First-principles data

When Ru2MnAl (space group P4/mmm) is calculated with r2SCAN, the log moment slope with log volume is 1.41 and the hydrostatic bulk modulus is 215 GPa.
We ran r2SCAN+U+rVV10 on In3Cr2Cl7 (space group C2/m, #12) and found that its states at the Fermi level is 0.074 per eV per atom.
We ran r2SCAN on CuAlTeO6 (space group P42nm) and found that its mean electron effective mass is 8.00 electron masses.
When BaSrRu2O8 (space group R-3, #148) is calculated with r2SCAN, the shear modulus is 14.6 GPa, the Young's modulus is 39.6 GPa, the Poisson ratio is 0.35, the density is 4.72 g/cm³, the hydrostatic bulk modulus is 43.5 GPa and the universal anisotropy index is 3.5.
When vanadium monoboride (VB) (space group Pnma, #62) is calculated with r2SCAN, the mean Bader basin volume (V) is 8.9 Å³ and the mean Bader basin volume (B) is 9.1 Å³.
We ran r2SCAN on HfCoGa5 (space group P4/mmm, #123) and found that its shear modulus is 61.0 GPa, its Young's modulus is 157 GPa, its Poisson ratio is 0.29, its density is 8.88 g/cm³, its hydrostatic bulk modulus is 121 GPa and its universal anisotropy index is 0.17.
We ran r2SCAN on SrRh2GaSi (space group P4/nmm) and found that its quadrupole coupling size (Ga) is 6.85 MHz, its highest NQR line (Ga) is 3.42 MHz, its field gradient Vzz (Si) is -2.23 ×10²¹ V/m² and its field gradient's asymmetry (Si) is 0.00.
We ran r2SCAN shifted to the HSE06 gap on CsAcTa2O7 (space group P4/mmm, #123) and found that its refractive index at 589 nm (across c) is 1.97 and its refractive index at 589 nm (along c) is 2.02.